MnSb₂F₁₂ (P1̄, no. 2), (011) face, outermost layer F, subsurface F and F, from the bulk band edges
functional: HSE
E_vac − E_CBM: 5.60 eV

BaLaAgTe3 (Cmcm), (130) surface, ending in Ag over BaTe, from the bulk band edges
functional: r2SCAN+rVV10
E_vac − E_CBM: 3.11 eV

Sc2TeSe2 (Immm), (001) surface, ending in half a plane of Te over Sc, from the bulk band edges
functional: HSE
E_vac − E_CBM: 4.98 eV

Ti₂O(PO₄)₂ (P1̄, no. 2), (101) face, outermost layer O, subsurface O, P, 2 O, OP and 2 O, from the bulk band edges
functional: r²SCAN
E_vac − E_CBM: 7.03 eV

Ni4TiGeO8 (F-43m), (100) surface, ending in half a plane of Ni2O4 over Ge, from the bulk band edges
functional: r2SCAN+U
E_vac − E_CBM: 4.28 eV

Cu₂CdSnTe₃S (Cm, no. 8), (111̄) face, outermost layer Cu, subsurface Te, from the bulk band edges
functional: r2SCAN+rVV10
E_vac − E_CBM: 4.97 eV

Sr₂Co(PO₄)₂ (P2₁/c, no. 14), (100) face, outermost layer SrO, subsurface O, from the bulk band edges
functional: r2SCAN+U
E_vac − E_CBM: 1.80 eV

Sr₃B₂S₆ (C2/c, no. 15), (001) face, outermost layer S, subsurface Sr, from the bulk band edges
functional: HSE
E_vac − E_CBM: 2.04 eV

InIrSe₃ (indium iridium selenide) (R3̄, no. 148), (0001) face, outermost layer In, subsurface 3 Se, from the bulk band edges
functional: r2SCAN+rVV10
E_vac − E_CBM: 4.28 eV

BiCuO₂ (bismuth copper oxide) (P2₁/m, no. 11), (010) face, outermost layer BiCuO₂, subsurface BiCuO₂, from the bulk band edges
functional: HSE
E_vac − E_CBM: 3.40 eV

Sr₃Ta₂O₈ (strontium tantalum oxide) (C2/c, no. 15), (001) face, outermost layer a half-occupied layer of Sr, subsurface O, O, Ta, O, O, Sr, O, O, Ta, O, O, 2 Sr and O, from the bulk band edges
functional: r²SCAN
E_vac − E_CBM: 1.67 eV

FeRuO4 (P21/c), (10-1) surface, ending in 2 O over FeRu, from the bulk band edges
functional: HSE
E_vac − E_CBM: 6.55 eV

ordered ZnSn₀.₅Ge₀.₅As₂ (I4̄, no. 82), (001) face, outermost layer a half-occupied layer of As, subsurface ZnGe, from the bulk band edges
functional: r²SCAN
E_vac − E_CBM: 4.70 eV

La₂O₂Te (I4/mmm, no. 139), (101) face, outermost layer a half-occupied layer of Te, subsurface O, from the bulk band edges
functional: HSE
E_vac − E_CBM: 2.59 eV

CsSmMnSe₃ (cesium samarium manganese selenide) (Cmcm, no. 63), (011) face, outermost layer Mn, subsurface Se, from the bulk band edges
functional: HSE
remark: 4f levels left out
E_vac − E_CBM: 2.62 eV

La₄O₄Se₃ (Amm2, no. 38), (010) face, outermost layer Se (out of La₄O₄Se₃), subsurface La₄O₄Se (out of La₄O₄Se₃) and La₄O₄Se₃, from the bulk band edges
functional: HSE
E_vac − E_CBM: 3.01 eV

CaLa₂B₁₀O₁₉ (C2, no. 5), (100) face, outermost layer B, subsurface O, from the bulk band edges
functional: HSE
E_vac − E_CBM: 0.35 eV

GeSb₄Se₇ (P3̄m1, no. 164), (0001) face, outermost layer Se, subsurface Sb, Se and Sb, from the bulk band edges
functional: HSE
E_vac − E_CBM: 4.77 eV

Ca₃CoIrO₆ (calcium cobalt iridium oxide) (R3̄c, no. 167), (101̄1) face, outermost layer Ca, subsurface O, from the bulk band edges
functional: HSE
E_vac − E_CBM: 3.25 eV

Na3Ca3InP4 (P63mc), (11-20) surface, ending in Na (out of NaCa) over P, Ca (out of NaCa) and NaCaInP2, from the bulk band edges
functional: HSE
E_vac − E_CBM: 1.18 eV

Co2V2O5(SeO3)2 (P21/m), (10-2) surface, ending in 2 O (out of V2O2) over O, 2 V (out of V2O2), 4 O, Co2O, Se, O, O2Se, O2Se, O, Se, Co2O, 4 O and V2O2, from the bulk band edges
functional: r2SCAN+U
E_vac − E_CBM: 5.88 eV

BaPO3F (P21/c), (110) surface, ending in F over O and O, from the bulk band edges
functional: r²SCAN
E_vac − E_CBM: 0.93 eV

NaBC₆H₃F₅ (P2₁, no. 4), (100) face, outermost layer HF, subsurface F, from the bulk band edges
functional: HSE
E_vac − E_CBM: 1.71 eV

KLi₃PbO₄ (potassium lithium lead oxide) (P1̄, no. 2), (114) face, outermost layer KLi₃PbO₄, subsurface KLi₃PbO₄, from the bulk band edges
functional: r²SCAN
E_vac − E_CBM: 3.42 eV